the study of a defect (r2SCAN+rVV10, against HSE06's band edges) run on AsS2 (P21, monoclinic), point defect Si_As finished: mid-gap defect formation energy in the most favourable chemical-potential limit = 1.60 eV
the study of adsorption in HSE06 (starting from r2SCAN's structures) run on Zn2SeS (P-4m2), (112) surface finished: HSE06 adsorption energy of CO = -0.25 eV